DFT results

The band of the antisymmetric N-C stretch of CH3 bonded to N (mixed with the rock of CH3 bonded to N; 3 modes per cell) at the reacting site after the step Zr-O-H* + Hf(NMe2)4 → Zr-O-Hf(NMe2)3* + HNMe2 (earlier: ZrCl4 binds at O-H and loses Cl as HCl, then H2O replaces the grafted group's Cl with OH, releasing HCl (three times)) on (101) surface of α-cristobalite SiO2 with 4.9 Q³ silanols/nm² (simulation cell of 1.6 nm²) was studied in r²SCAN+rVV10 (remark: such values missed their lab check in r2SCAN+rVV10; the product may have lower forms), where its harmonic wavenumber of the lowest mode in the band equals 1143 1/cm and its highest harmonic normal-mode frequency within the band equals 1177 1/cm.